Computed values

r²SCAN predicts that LaPd2Si2 (I4/mmm) (r2SCAN structure) has a G/A (ballistic) across (001) of 0.734 ×10¹⁵ S/m², a G/A (ballistic) across (100) of 0.525 ×10¹⁵ S/m², a G/A (ballistic) across (110) of 0.514 ×10¹⁵ S/m², a G/A (ballistic) across (101) of 0.585 ×10¹⁵ S/m² and a G/A (ballistic) across (111) of 0.545 ×10¹⁵ S/m².
HSE gives IrTiSi (Pnma) (geometry optimized at the r²SCAN level, axis convention b < a < c) a G/A (ballistic) across (001) of 0.435 ×10¹⁵ S/m², a G/A (ballistic) across (100) of 0.337 ×10¹⁵ S/m², a G/A (ballistic) across (010) of 0.452 ×10¹⁵ S/m², a G/A (ballistic) across (110) of 0.404 ×10¹⁵ S/m², a G/A (ballistic) across (101) of 0.408 ×10¹⁵ S/m² and a G/A (ballistic) across (011) of 0.444 ×10¹⁵ S/m².
r2SCAN+SOC predicts that A15 Mo$_3$Si (remark: not checked against measurements) has a G/A (ballistic) across (001) of 0.799 ×10¹⁵ S/m², a G/A (ballistic) across (110) of 0.758 ×10¹⁵ S/m², a G/A (ballistic) across (111) of 0.756 ×10¹⁵ S/m² and a direction-averaged specific Sharvin conductance of 0.772 ×10¹⁵ S/m².
r²SCAN predicts that Mo$_5$As$_4$ (I4/m) (structure optimized with r2SCAN) has a G/A (ballistic) across (001) of 0.607 ×10¹⁵ S/m², a G/A (ballistic) across (100) of 0.256 ×10¹⁵ S/m², a G/A (ballistic) across (110) of 0.255 ×10¹⁵ S/m², a G/A (ballistic) across (101) of 0.585 ×10¹⁵ S/m² and a G/A (ballistic) across (111) of 0.564 ×10¹⁵ S/m².
HSE predicts that Al$_2$NiLu (Cmcm) (structure optimized with r2SCAN, axes chosen so that b > c > a) has a G/A (ballistic) across (111) of 0.508 ×10¹⁵ S/m².
LAK gives Pd$_3$Ca$_2$Ge (R$\bar{3}$m) (remark: not checked against measurements) a G/A (ballistic) across (0001) of 0.372 ×10¹⁵ S/m², a G/A (ballistic) across (10$\bar{1}$0) of 0.250 ×10¹⁵ S/m², a G/A (ballistic) across (11$\bar{2}$0) of 0.252 ×10¹⁵ S/m², a G/A (ballistic) across (10$\bar{1}$1) of 0.265 ×10¹⁵ S/m² and a direction-averaged specific Sharvin conductance of 0.300 ×10¹⁵ S/m².
RPBE gives Co$_3$ZrB$_2$ (P6/mmm) (remark: not checked against measurements; the lattice has imaginary phonons at 295 K in one or more functionals) a G/A (ballistic) across (0001) of 1.16 ×10¹⁵ S/m², a G/A (ballistic) across (10$\bar{1}$0) of 0.415 ×10¹⁵ S/m², a G/A (ballistic) across (11$\bar{2}$0) of 0.409 ×10¹⁵ S/m², a G/A (ballistic) across (10$\bar{1}$1) of 0.998 ×10¹⁵ S/m² and a direction-averaged specific Sharvin conductance of 0.738 ×10¹⁵ S/m².
LAK gives Sn$_2$Na$_5$ (R$\bar{3}$m) (structure optimized with r2SCAN) a G/A (ballistic) across (0001) of 0.169 ×10¹⁵ S/m², a G/A (ballistic) across (10$\bar{1}$0) of 0.232 ×10¹⁵ S/m², a G/A (ballistic) across (11$\bar{2}$0) of 0.229 ×10¹⁵ S/m² and a G/A (ballistic) across (10$\bar{1}$1) of 0.232 ×10¹⁵ S/m².